According to HISS, the complex formed by an In atom occupying a Hf lattice site and a Nb atom occupying a Hf lattice site in monoclinic hafnium(IV) oxide (space group P21/c) (total spin moment of 1 μB in the -1 charge state and 2 μB in the -2 charge state, with a metastable structure in the -1 charge state) (remark: the pair isn't bound at some charges) has a total mass-weighted distortion ΔQ (-1/-2) of 1.45 amu^½ Å and a largest atom displacement on changing charge state, -1/-2 of 0.11 angstrom.
According to HSE06, interstitial oxygen near the HfO2/Ge(001) heterointerface (0.5 Å into the Ge from interface 1, the upper (001) face of Ge against HfO2, bonded to 2 Ge at charge +2, bonded to 1 Ge + 1 Hf at charge -2) (remark: one site in one model; one charge is only metastable; includes a wider rearrangement of the stack; not converged with the cell's size; this method missed its lab check; includes rebonding) has a mass-weighted distortion ΔQ (+2/+1) of 21.3 amu^½ Å.
According to HISS, the complex formed by a Hf atom occupying an Al lattice site and a N monovacancy in wurtzite aluminium nitride (space group P63mc) (M_tot = 1 μ_B at q = +1, M_tot = 2 μ_B at q = 0) has a total mass-weighted distortion ΔQ (+1/0) of 1.51 amu^½ Å and a largest atom displacement on changing charge state, +1/0 of 0.09 angstrom.
At the r2SCAN level, Cr on Al's site in rhombohedral LaAlO3 (space group R-3c) (net spin 1 μB at charge +2 and 2 μB at charge +1) shows a total mass-weighted distortion ΔQ (+2/+1) of 1.46 amu^½ Å and a largest atom displacement on changing charge state, +2/+1 of 0.07 angstrom.
According to HSE06, the complex formed by a substitutional Be impurity and a substitutional O impurity in cubic diamond (carbon) (M_tot = 1 μ_B at q = -1, M_tot = 0 μ_B at q = -2) has a total mass-weighted distortion ΔQ (-1/-2) of 0.62 amu^½ Å and a largest atom displacement on changing charge state, -1/-2 of 0.14 angstrom.
According to HISS, Ni on Cd's site in zinc-blende CdTe (space group F-43m) (net spin 2 μB at charge 0 and 1 μB at charge -1) has a total mass-weighted distortion ΔQ (0/-1) of 3.23 amu^½ Å and a largest atom displacement on changing charge state, 0/-1 of 0.10 angstrom.
At the DD-r2SCAN level, an In atom occupying an Al lattice site in alpha-aluminum(III) oxide (space group R-3c) (M_tot = 0 μ_B at q = 0, M_tot = 1 μ_B at q = -1) (remark: one charge is never the lowest (negative U)) shows a total mass-weighted distortion ΔQ (0/-1) of 2.65 amu^½ Å and a largest atom displacement on changing charge state, 0/-1 of 0.20 angstrom.
At the HSE06 level, N-on-O substitutional defect near the amorphous Al2O3/amorphous In3GaZn2O8 heterointerface (site with 2 Ga and 1 Zn neighbors in amorphous In3GaZn2O8, 2.4 Å away from interface 1) (remark: one site in one model; a metastable level; the glass itself may hold the carrier; includes a wider rearrangement of the stack; not converged with the cell's size; this method missed its lab check; includes rebonding) shows a mass-weighted distortion ΔQ (+4/+3) of 17.3 amu^½ Å.
According to HSE06, B on C's site next to a vacancy of Si in 4H-SiC (space group P63mc) (on the hexagonal site of Si and the quasi-cubic site of C, net spin 1 μB at charge 0 and 2 μB at charge -1, in a metastable form at charge 0) (remark: the same atoms are lower as another defect; may be a broken-symmetry spin state) has a total mass-weighted distortion ΔQ (0/-1) of 0.90 amu^½ Å and a largest atom displacement on changing charge state, 0/-1 of 0.17 angstrom.
According to HSE06, the complex formed by a Sn atom occupying an In lattice site and the O self-interstitial in indium gallium zinc oxide (InGaZnO4) (space group P2/m) (ordered cation arrangement, at the In site with 6 O nearest neighbours, mean distance 2.19 Å, net magnetization 1 μB in charge state 0 and 0 μB in charge state -1) (remark: one charge is never the lowest (negative U); it has rearranged away from the named sites; the pair isn't bound at some charges) has a total mass-weighted distortion ΔQ (0/-1) of 7.45 amu^½ Å and a largest atom displacement on changing charge state, 0/-1 of 0.96 angstrom.
At the DD-r2SCAN level, N on O's site next to interstitial H in wurtzite ZnO (space group P63mc) (net spin 1 μB at charge +1 and 0 μB at charge 0, in a metastable form at charge +1) shows a total mass-weighted distortion ΔQ (+1/0) of 6.50 amu^½ Å and a largest atom displacement on changing charge state, +1/0 of 1.03 angstrom.
According to DD-r2SCAN, a Ge monovacancy in alpha-quartz germanium(IV) oxide (total spin moment of 0 μB in the 0 charge state and 1 μB in the -1 charge state, with a metastable structure in the -1 charge state) (remark: one charge is never the lowest (negative U)) has a total mass-weighted distortion ΔQ (0/-1) of 6.71 amu^½ Å and a largest atom displacement on changing charge state, 0/-1 of 0.39 angstrom.